Simulation summary

Calculations on the Ba-Sr-Ir compound Ba8Sr6Ir in R-3 with hybrid DFT (HSE06) yield a near-Fermi-level density of states (DOS, window half-width ≈ 0.4 eV) of 1.020 states/eV per atom. With DFT (r2SCAN), we obtain for a neutral vacant phosphorus site (Va_P) in CaPtP (calcium platinum phosphide) in P213 (24-atom cell) (remark: doubtful: the average over energy may be far from the value at the Fermi level itself, and can even change the other way) a near-Fermi-level density of states (DOS, window half-width ≈ 0.4 eV) of 0.423 states/eV per atom. Calculations on TiTa5C3 (titanium tantalum carbide) in R3 with r²SCAN+SOC yield a near-Fermi-level density of states (DOS, window half-width ≈ 0.4 eV) of 0.429 states/eV per atom. Calculations on a neutral titanium-on-copper antisite (Ti_Cu) in Ti2MnIr2CuGa2 in P-4m2 (32-atom cell) with SCAN+rVV10 yield a near-Fermi-level density of states (DOS, window half-width ≈ 0.4 eV) of 0.494 states/eV per atom, a spin polarization ratio near the Fermi energy of 7.78 %, a cell spin magnetic moment of 16.53 Bohr magnetons and a largest atomic spin magnetic moment of 3.590 Bohr magnetons. Calculations on a carbon substitutional on nitrogen (C_N) (next to 3 Ta and 3 Ti) in Ti3TaAl2N2 (titanium tantalum aluminum nitride) in P3m1 (1 in 8) with mBEEF yield a near-Fermi-level density of states (DOS, window half-width ≈ 0.4 eV) of 0.392 states/eV per atom. With hybrid DFT (HSE06), we obtain for HfW2MoSi7As in Amm2 (middle pair) a near-Fermi-level density of states (DOS, window half-width ≈ 0.4 eV) of 0.213 states/eV per atom. With MS0, we obtain for a titanium substitutional on hafnium (Ti_Hf) (8-fold site) in Hf5Ge3 (hafnium germanide) in P63/mcm (5% Ti) a near-Fermi-level density of states (DOS, window half-width ≈ 0.4 eV) of 0.479 states/eV per atom. With hybrid DFT (HSE06), we obtain for a neutral vacant titanium site (Va_Ti) in Ti-Nb-Al compound Ti2NbAl3 in Cmmm (36-atom cell) a near-Fermi-level density of states (DOS, window half-width ≈ 0.4 eV) of 0.528 states/eV per atom. Calculations on P substituting for N in Sr4CaB3N6 in Im-3m (1 in 12) with vdW-DF-cx yield a near-Fermi-level density of states (DOS, window half-width ≈ 0.4 eV) of 0.289 states/eV per atom. Calculations on the V-Pt-Ga compound V6PtGa in Pm-3 with DFT (r2SCAN) yield a near-Fermi-level density of states (DOS, window half-width ≈ 0.4 eV) of 1.122 states/eV per atom. With DFT (r2SCAN), we obtain for a neutral vacant lanthanum site (Va_La) (11-fold site) in La2CoGe2 (lanthanum cobalt germanide) in C2/m (30-atom cell) a near-Fermi-level density of states (DOS, window half-width ≈ 0.4 eV) of 0.766 states/eV per atom. With MS1, we obtain for the Ta-Ru-Al compound Ta2RuAl3 in P63/mmc a near-Fermi-level density of states (DOS, window half-width ≈ 0.4 eV) of 0.630 states/eV per atom.